Computed values

Compound	System	Theory	Remark	Result
clean (110) surface of molybdenum	MoF6 adsorbed on a full inhibitor layer of trimethoxy(propyl)silane (bound by Si(nPr)(OMe)3 → SiC5H13O2* + CH2O* + ½ H2; 2.0 per nm²), supercell area 1.54 nm², p_gas = 10 Pa	transition-state theory on rev-vdW-DF2//r2SCAN+rVV10	not checked against measurements; it binds more strongly between the inhibitors; the adsorbed precursor is ionized, so this holds only at about one per cell; with estimated vibrations	log10 θ_eq of the intact molecule at 400 °C, neglecting reactions -0.1
clean (0001) surface of ruthenium	tricarbonyl(trimethylenemethane)ruthenium adsorbed on a full inhibitor layer of butyl(dimethylamino)dimethylsilane (bound by SiMe2(nBu)(NMe2) → SiC8H20N* + ½ H2; 1.9 per nm²), supercell area 1.57 nm², p_gas = 10 Pa	transition-state theory on r2SCAN+rVV10	not checked against measurements; it binds more strongly between the inhibitors; with estimated vibrations	log10 θ_eq of the intact molecule at 250 °C, neglecting reactions -11.5